DFT results

Calculations on an O atom (bonded to 3 In and 1 Ga; 3.34 Å from the defect) at an O vacancy holding two H (charge 0; as one H on metal and a hydroxyl; the missing O was bonded to 3 In; nearest metals In at 2.0 Å, In at 2.1 Å, In at 2.3 Å, Zn at 3.0 Å and Zn at 3.2 Å) in amorphous form of InGaZnO4 with DFT-r2SCAN (remark: such values missed their lab check; a learned potential made the glass; it may ionize in a larger cell; includes a lasting rearrangement of the glass) yield a ¹⁷O quadrupolar coupling constant C_Q of 3.19 MHz and an asymmetry parameter of the nuclear quadrupole interaction of 0.33.
Calculations on an O atom (bonded to 3 Ga; 3.60 Å from the defect) at interstitial H (charge -1; as a hydroxyl; nearest metals Ga at 2.0 Å, Ga at 2.5 Å, Ga at 2.5 Å, Ga at 3.1 Å and Ga at 3.7 Å) in amorphous Ga2O3 with LAK on r²SCAN geometries (remark: such values missed their lab check; a learned potential made the glass; metals trap two of the electrons, and in HSE06 such forms are almost never as stable as charge +1) yield a ¹⁷O quadrupolar coupling constant C_Q of 4.40 MHz.